Simulation summary

* Ni2Cu7 (Immm): DFT-PBEsol average volume per atom 11.1 Å³/atom
* Ag3In (I4/mmm), +0.8% uniaxial strain parallel to [001]: DFT-PBEsol electronic DOS in a window of about ±0.2 eV centered on the Fermi energy 0.296 states/eV per atom, ⟨vF⟩ 12.39 10⁵ m/s, strain energy per atom 0.249 meV per atom, σ (uniaxial, tension positive) 0.293 GPa
* KAuCdTe2 (P2/c): DFT-PBEsol bulk modulus B0 16 GPa
* Ga2IBr (C2/m), (001)-plane biaxial strain: -0.8%: HSE06+D3 average volume per atom 35.5 Å³/atom
* Na2SiN2 (C2/m): DFT-r2SCAN (remark: doubtful) harmonic mean of the directional hole effective masses 2.030 m_0
* LiFeBr2I2 (C2): HISS (remark: doubtful) harmonic mean of the directional hole effective masses 2.590 m_0
* Ag2CdGeS4 (Pmn21): PET-MAD-S 1.6 (machine-learned potential) average volume per atom 23.0 Å³/atom
* Rb4Ta3NbO12 (Im-3m): DFT-r2SCAN formation energy from the elements -2.83 eV atom⁻¹
* C12H14Cl4N4O2Pt (P-1), at p = 1.5 GPa: GLLB-SC calculated minimum vertical band gap 3.376 eV
* In2GaAs3 (C2/m): DFT-PBEsol smallest first-neighbour distance of gallium 2.731 Å, longest Ga–neighbour distance in the first coordination sphere 3.277 Å
* zinc-blende CdS (F-43m): DFT-r2SCAN (remark: doubtful: it includes the strain energy of another functional's geometry) energy per atom referenced to the P3m1 structure 0.04 meV per atom
* Ta3CrW2C3 (P3m1): MACE-MPA-0 (machine-learned potential) lowest q = 0 optical phonon frequency ν_opt (minus sign if imaginary) 48.08 cm-1